{"compound": "LiAlH4", "space_group": "C2221", "method": "r2SCAN", "calculated density [g/cm3]": 0.77, "atomisation energy per atom [eV atom⁻¹]": 2.60, "observed": "LiAlH4 (P21/c): cohesive energy 1472.7 kJ/mol (298.15 K, atomisation enthalpy at 298 K); LiAlH4 (phase not stated): density 0.917 g/cm³ (298 K, monoclinic)"}
{"compound": "tetragonal AlIr2Mn2", "space_group": "I4/mmm", "method": "r2SCAN", "calculated density [g/cm3]": 12.46, "atomisation energy per atom [eV atom⁻¹]": 5.50, "DOS(EF) [per eV per atom]": 0.244}
{"compound": "tetragonal Pt2USi2", "space_group": "P4/nmm", "method": "r2SCAN", "calculated density [g/cm3]": 12.97, "decomposition energy (negative if stable) [meV atom⁻¹]": -104, "atomisation energy per atom [eV atom⁻¹]": 6.21, "DOS(EF) [per eV per atom]": 0.48}
{"compound": "sphalerite-type CdSe", "system": "no spin", "method": "r2SCAN+rVV10", "calculated density [g/cm3]": 5.60, "atomisation energy per atom [eV atom⁻¹]": 2.74, "observed": "CdSe (P63mc): cohesive energy 108.8 kcal/mol (atomization energy per formula unit); CdSe (zinc blende, F-43m): density 5.66 g/cm³"}
{"compound": "tetragonal Mn2CoO4", "space_group": "I41/amd", "method": "r2SCAN+U", "calculated density [g/cm3]": 5.07, "decomposition energy (negative if stable) [meV atom⁻¹]": -26}
{"compound": "orthorhombic TiBaNa2Se4", "space_group": "Fddd", "system": "no spin", "method": "PBE", "calculated density [g/cm3]": 3.85, "atomisation energy per atom [eV atom⁻¹]": 3.87}
{"compound": "KHSO4·H2O", "space_group": "P1", "method": "r2SCAN+rVV10", "calculated density [g/cm3]": 2.08, "atomisation energy per atom [eV atom⁻¹]": 4.02}
{"compound": "tetragonal Mn2SiO4", "space_group": "I-42d", "method": "r2SCAN+U", "calculated density [g/cm3]": 3.88, "decomposition energy (negative if stable) [meV atom⁻¹]": 13, "observed": "Mn2SiO4 (Pnma): density 4.1 g/cm³ (293 K)"}
{"compound": "Gd2GeCl2", "space_group": "P-3m1", "method": "r2SCAN+rVV10", "calculated density [g/cm3]": 5.67, "decomposition energy (negative if stable) [meV atom⁻¹]": -22, "atomisation energy per atom [eV atom⁻¹]": 4.96}
{"compound": "tetragonal LuOCl", "space_group": "P4/nmm", "method": "PBE", "calculated density [g/cm3]": 6.38, "decomposition energy (negative if stable) [meV atom⁻¹]": 82, "atomisation energy per atom [eV atom⁻¹]": 5.88}
{"compound": "monoclinic BiYLi2I6", "space_group": "P21/m", "method": "r2SCAN+D4", "calculated density [g/cm3]": 4.62}
{"compound": "orthorhombic OsReDy2B4", "space_group": "Pmn21", "method": "PBE", "calculated density [g/cm3]": 12.27, "decomposition energy (negative if stable) [meV atom⁻¹]": 7, "DOS(EF) [per eV per atom]": 0.53}